DFT results

Formula; System; Functional; Remark; BE(W 4f7/2) relative to the Fermi edge with single-line experimental calibration [eV]; XPS chemical shift of W 4f7/2 from the substrate component [eV]
clean W(110); "surface W atom (bonded to 10 W, and to C of the adsorbate; level with the adsorbate-free surface's top heavy atom; one of 2 alike) beside the adsorbed product of the step AlMe2* → AlMe* + Me* (earlier: AlMe3 monomer dissociates at its bond to Me), surface coverage 0.88 nm⁻²"; RPBE ΔSCF on r2SCAN+rVV10 geometries; "its lab check passed, but had no case like this; the product may have lower forms"; 31.19; -0.20